At the r²SCAN+rVV10//rev-vdW-DF2 level, CH₃C(C)C(CH)CH₃ adsorbed on the Ru(10-11) surface (remark: the same calculation in rev-vdW-DF2 missed its lab check) shows a reaction energy of formation from gaseous CH₄ and gaseous H₂ of 3.87 eV.
According to rev-vdW-DF2, atomic H adsorbed on Ir(111) precovered with 7.8 CH3 per nm² (1.03 nm² cell) (remark: this method missed its lab check on clean surfaces) has a formation energy relative to H₂(g) of -0.28 eV and a ΔΔE_ads vs. clean surface (positive = weaker binding) of 0.22 eV.
At the DD-PBE0 level, interstitial O in amorphous In-Ga-Zn oxide (In:Ga:Zn = 2:3:1) (at a site where it rests at charge 0 as a peroxide ion, with O bonded to In at 2.13 Å, In at 2.19 Å, and O bonded to Ga at 2.00 Å, Zn at 2.01 Å, Fermi level at the conduction band minimum, against ½O2) (remark: a learned potential made the glass; not checked against measurements, and a related check on crystals missed; one site in one model) shows an E_f (q = 0) of 0.96 eV and an E_f (q = -2) of -1.55 eV.
According to rev-vdW-DF2, CCHCO adsorbed on the Rh(111) surface (remark: this method missed its lab check) has an energy of formation from CH₄(g), H₂O(g) and H₂(g) of 3.71 eV.